| formula | case | theory | remark | segregation energy ΔE_seg from a bulk Au substitutional site (negative if bound) [eV] |
|---|---|---|---|---|
| Bi at the Σ7 symmetric tilt GB with (321) boundary plane and [-111] rotation axis in fcc Au | substitutional at the most open Au site, one solute per 0.95 nm² | r²SCAN | this method missed its lab check | -0.59 |